According to DFT-HSE06, Ni on Hf's site in monoclinic HfO2 [P21/c] (charge +2, spin 1, about C1 symmetry, nucleus: Ni with 6 O at 1.84 to 2.01 Å, part of the defect, 1.94 Å from the atom with the most spin) (remark: transition-metal guests' couplings missed their lab check; a lower, rearranged state exists; much of the isotropic part may be the PAW potential's error; the orbital term is left out, and may be large) has a principal ⁶¹Ni hyperfine value (smallest in size) of 7.87 MHz, a principal ⁶¹Ni hyperfine value (middle in size) of 8.39 MHz, a principal ⁶¹Ni hyperfine value (largest in size) of 10.2 MHz and a core-polarization part of the isotropic ⁶¹Ni hyperfine coupling of -2.09 MHz.